With r²SCAN+rVV10, we obtain for Pt(SO4)2 in C2/m, No. 12 a rms displacement along one axis at 298 K (Pt) of 0.098 Å, a rms displacement along one axis at 298 K (S) of 0.108 Å and a rms displacement along one axis at 298 K (O) of 0.126 Å. With DFT-r2SCAN, we obtain for PtCuAu3 in C2/c a field gradient Vzz (Pt) of -4.81 ×10²¹ V/m² and a field gradient's asymmetry (Pt) of 0.29. With DFT-r2SCAN, we obtain for the 197Au Mössbauer spectrum of ZrAuGaAl in Pmmm a quadrupole splitting (Au) of 2.19 mm/s, a field gradient Vzz (Au) of 20.1 ×10²¹ V/m² and a field gradient's asymmetry (Au) of 0.42. Calculations on free carriers (electrons) in TiPtSi in F-43m, No. 216 with HSE06+SOC yield a highest power factor over relaxation time (with a coefficient of at least 100 microvolt per K, 300 K) of 9.9 ×10¹⁰ W/(m K² s). Calculations on Mg substituting for Sc in zircon-type ScPO4 (at the allowed chemical potentials that minimize its formation energy) with r²SCAN with HSE06 band edges (remark: further charges may be stable) yield a formation energy with Fermi level in mid gap of -0.15 eV. With DFT-r2SCAN, we obtain for the 193Ir Mössbauer spectrum of Sr6RuIr2O12 in C2/m a quadrupole splitting (Ir) of -2.37 mm/s, a field gradient Vzz (Ir) of -15.4 ×10²¹ V/m² and a field gradient's asymmetry (Ir) of 0.04. With DFT-r2SCAN, we obtain for Pd4Cu5Au2 in C2/m, No. 12 a field gradient Vzz (Au) of -5.24 ×10²¹ V/m², a field gradient's asymmetry (Au) of 0.38, a quadrupole coupling size (Au) of 69.3 MHz and a highest NQR line (Au) of 35.5 MHz. Calculations on BaRuO4F in P-1, No. 2 with DFT-r2SCAN yield an electrons per atom (filled shells, Ba 5p) of 5.9, a band centre from the valence band top (filled shells, Ba 5p) of -11.22 eV, an electrons per atom (filled shells, Ru 4d) of 5.2, a band centre from the valence band top (filled shells, Ru 4d) of -6.66 eV, an electrons per atom (filled shells, O 2p) of 4.7 and a band centre from the valence band top (filled shells, O 2p) of -3.97 eV. Calculations on Ti2W in P-3m1, No. 164 with DFT-r2SCAN (remark: The state that began with all its spins parallel has lost its moments, and lies 10.0 meV per spin above this order in r2SCAN, which is far less than parallel spins do in the model. So its spins don't follow the model, and none of these values can be relied on) yield a slowest magnon speed of 45 km/s. With r²SCAN+rVV10, we obtain for CuMoTeO6 in P2_12_12, No. 18 a rms displacement at 298 K (Cu, a) of 0.080 Å, a rms displacement at 298 K (Cu, b) of 0.089 Å, a rms displacement at 298 K (Cu, c) of 0.084 Å, a rms displacement at 298 K (Mo, a) of 0.074 Å, a rms displacement at 298 K (Mo, b) of 0.095 Å and a rms displacement at 298 K (Mo, c) of 0.084 Å. Calculations on KTi2Cl6 in C2/m with r²SCAN+U+rVV10 shifted to the HSE06 gap yield an efficiency of an ideal solar cell 0.5 μm thick by direct absorption of 20.2 %. With DFT-r2SCAN, we obtain for VMoRhPt in Pmmm a field gradient's asymmetry (Mo) of 0.86. Calculations on Sc2IrAgGa4 in Amm2, No. 38 with DFT-r2SCAN yield a field gradient Vzz (Ir) of 12.0 ×10²¹ V/m², a field gradient's asymmetry (Ir) of 0.09, a quadrupole coupling size (Ir) of 237 MHz and a highest NQR line (Ir) of 119 MHz. With DFT-r2SCAN, we obtain for PbAs2O4 in P2_1/c, No. 14 a hole polaron mass of 4.1 m_e. With r²SCAN+SOC, we obtain for In5As3S3 in Pmm2, No. 25 (remark: The undoped crystal's own electrons and holes change the coefficient by 10 μV/K or more up to 10¹⁸ per cm³ at 900 K, and the second set's often at heavier doping and lower temperature too. Those values hang on the gap, and on giving electrons and holes the same relaxation time. r2SCAN usually makes a gap too narrow. HSE06 gives these bands a gap of 0.98 eV) a undoped Seebeck coefficient (a, 600 K) of 9 μV/K and a undoped Seebeck coefficient (a, 900 K) of -17 μV/K. Calculations on V3Se4 in C2/m, No. 12 with r²SCAN+SOC yield a magnetic anisotropy constant of 0.33 MJ/m³ and a magnetic anisotropy energy of 0.093 meV per magnetic atom.